{"formula": "Ir2BiO6", "sg": "P-31m", "case": "neutral Bi-on-Ir antisite, 27-atom cell, from the pure elements", "xc": "PET-OMat-S (machine-learned potential)", "remark": "not the ground state", "E_f [eV]": -0.66}
{"formula": "MgIn2HfO6", "sg": "R3", "case": "neutral Mg vacancy, 40-atom cell, from the pure elements", "xc": "HSE06", "remark": "doubtful: it includes the strain energy of another functional's geometry", "E_f [eV]": 10.19}
{"formula": "ScZrRu2", "sg": "Fm-3m", "case": "neutral Zr-on-Ru antisite, 32-atom cell, from the pure elements", "xc": "r2SCAN", "E_f [eV]": 2.62}
{"formula": "Mg2Pt9Sb", "sg": "P4/mmm, tetragonal", "case": "neutral Pt vacancy defect (Vac_Pt) (site 2 of 4), relative to the pure elements, supercell of 24 atoms", "xc": "SOGGA", "E_f [eV]": 1.82}
{"formula": "KLaFe2O6", "sg": "P4/mmm", "case": "neutral O vacancy (site 2 of 3), 40-atom cell, from the pure elements", "xc": "r2SCAN+rVV10", "E_f [eV]": 1.80}
{"formula": "AcZn2PN4", "sg": "I-42m, tetragonal", "case": "neutral Zn vacancy defect (Vac_Zn), relative to the pure elements, supercell of 32 atoms", "xc": "r2SCAN", "E_f [eV]": 2.62}
{"formula": "YbNi4Au", "sg": "F-43m, cubic", "case": "neutral Yb vacancy defect (Vac_Yb), relative to the pure elements, supercell of 24 atoms", "xc": "HSE06", "remark": "doubtful: it includes the strain energy of another functional's geometry", "E_f [eV]": 1.50}
{"formula": "Ti2SbS", "sg": "R3m, rhombohedral", "case": "neutral Sb self-interstitial (Sb_i), relative to the pure elements, supercell of 52 atoms", "xc": "r2SCAN", "E_f [eV]": 5.80}
{"formula": "PtPdTeSe3", "sg": "Pc, monoclinic", "case": "neutral Pd self-interstitial (Pd_i), relative to the pure elements, supercell of 24 atoms", "xc": "r2SCAN", "remark": "doubtful: it includes the strain energy of another functional's geometry", "E_f [eV]": 0.93}
{"formula": "Zn2In3AlO8", "sg": "R-3m, rhombohedral", "case": "neutral Al on the Zn site (Al_Zn), relative to the pure elements, supercell of 28 atoms", "xc": "HSE06", "remark": "doubtful: it includes the strain energy of another functional's geometry", "E_f [eV]": -1.27}
{"formula": "TeAsI", "sg": "C2/m, monoclinic", "case": "neutral Li interstitial (Li_i), relative to the pure elements, supercell of 36 atoms", "xc": "rVV10", "remark": "doubtful", "E_f [eV]": -1.25}
{"formula": "Ba3Ca", "sg": "Fm-3m, cubic", "case": "neutral Ca self-interstitial (Ca_i), Ba-rich case, periodic cell with 32 atoms", "xc": "PET-OMat-S (machine-learned potential)", "E_f [eV]": 1.27}